Calculated properties

| formula | space group | system | functional | remark | result |
|---|---|---|---|---|---|
| V7Rh | Im-3m, No. 229 | neutral vanadium vacancy (next to 2 Rh and 6 V), simulation box of 32 atoms | GGA-PBEsol | - | N(E) within ~0.4 eV of EF 1.237 states/eV per atom |
| MgSc5 | P-6m2 | Lu substituting for Sc (site 1 of 3), 1 in 20 | GGA-PBEsol | - | N(E) within ~0.4 eV of EF 1.611 states/eV per atom |
| SrIn5 | P6/mmm, No. 191 | neutral Sr vacancy, simulation box of 36 atoms | r2SCAN+rVV10 | doubtful | N(E) within ~0.4 eV of EF 0.456 states/eV per atom |
| TaNb5Al7 | R3m, No. 160 | - | r²SCAN | - | N(E) within ~0.4 eV of EF 0.571 states/eV per atom; mixing enthalpy with respect to R-3m Ta6Al7 and R-3m Nb6Al7 1.529 meV atom⁻¹ |
| Nb3Cr | Fm-3m | neutral Nb vacancy (next to 4 Cr and 4 Nb), 32-atom cell | GGA-PBEsol | - | N(E) within ~0.4 eV of EF 1.185 states/eV per atom |
| ZrTiCSe | P6_3mc, No. 186 | neutral Ti interstitial, simulation box of 32 atoms | r2SCAN+SOC | - | N(E) within ~0.4 eV of EF 0.371 states/eV per atom |
| CuAgP2Se2 | Pmc21 | - | r2SCAN-L | - | N(E) within ~0.4 eV of EF 0.169 states/eV per atom |
| Zr2AuAg | P4mm | neutral C interstitial, 32-atom cell | HISS | - | N(E) within ~0.4 eV of EF 0.394 states/eV per atom |